First-principles data

crystal; system; functional; remark; core-level C 1s binding-energy shift (relative to C bonded to 2 O and C in gaseous tBuCOOH) [eV]
dried amorphous SiO2, with strained, exposed Si and 1.4 free OH per nm²; C atom (bonded to 2 O and C) of intact adsorbed tBuCOOH, coverage 0.69 per nm²; PBEsol ΔSCF on r2SCAN+rVV10 geometries; "not checked against measurements; one small patch, and a learned potential made the glass; the surface is metastable, as it has a lower form; at best metastable, as a reacted form is lower; less sure, as electrons probably drifted into a level that the hole pulls down"; 0.94